DFT results

| Formula | Symmetry | Method | Bulk modulus [GPa] |
|---|---|---|---|
| IrO4Rh | Cmmm, orthorhombic | PBEsol | 281 |
| Al2GaN4Sc | Cm, monoclinic | PBEsol | 233 |
| CoMoSi | F-43m, cubic | PBE | 205 |
| Cd4SeTe3 | P-43m, cubic | revPBE+D3(BJ) | 45 |
| ClIIn2 | C2/m, monoclinic | PBEsol | 20 |
| Ge5SiW3 | Fmm2, orthorhombic | SevenNet-l3i5 (machine-learned potential) | 176 |
| HfZrN2O | Cm | MACE-MPA-0+D3(BJ) (machine-learned potential) | 204 |
| ZnCd7Te8 | P3m1 | MACE-MPA-0 (machine-learned potential) | 35 |
| HgZn3Te3Se | Cm | Stillinger-Weber (force field) | 56 |
| CN2Zr3 | P6_322, hexagonal | PBEsol | 252 |
| Ca2GeSn | Amm2, orthorhombic | SevenNet-0 (machine-learned potential) | 40 |
| Co2InLi3O6 | C2/m, monoclinic | PBEsol | 128 |
| Ni3Pd2 | I4/mmm, tetragonal | MEAM (force field) | 187 |
| CdMgO2 | P4/mmm, tetragonal | revPBE+D3(BJ) | 140 |
| Cd2MnS3 | Imm2, orthorhombic | PBEsol | 64 |
| As2Ga3In3Sb4 | Cm, monoclinic | MACE-MPA-0+D3(BJ) (machine-learned potential) | 51 |
| half-Heusler ScAuSn | F-43m | PBEsol | 102 |
| Ga2PSb | P-4m2, tetragonal | PBE | 57 |
| Ge4Si3Sn | P-43m, cubic | r2SCAN | 75 |
| MoNi4V | C2/m, monoclinic | PET-OMat-S (machine-learned potential) | 211 |
| KPPb | Imma, orthorhombic | PET-OMat-S (machine-learned potential) | 30 |
| BrClF2Rb4 | P4/m, tetragonal | PBE | 14 |
| CGe4PbSi3Sn | Cm, monoclinic | PET-MAD-S 1.6 (machine-learned potential) | 72 |
| Sb4Se3Te3 | Pm, monoclinic | MACE-MPA-0+D3(BJ) (machine-learned potential) | 37 |
| Na2HgSI | P4/mmm | r2SCAN | 23 |
| Ca2TiRuO6 | P4/mmm | SevenNet-l3i5 (machine-learned potential) | 177 |
| CN5Ta2W4 | Cm, monoclinic | PET-OMat-S (machine-learned potential) | 357 |
| AsCs3I9Sb | P3m1, trigonal | PET-OMat-S (machine-learned potential) | 8 |
| Co2IrPt | I-4m2, tetragonal | SevenNet-l3i5 (machine-learned potential) | 270 |
| TaMo | Pm-3m | optB88-vdW | 233 |
| KNaPt4S3Se3 | Cm, monoclinic | MACE-MPA-0 (machine-learned potential) | 22 |
| MoSi6W2 | Immm, orthorhombic | PET-OMat-S (machine-learned potential) | 211 |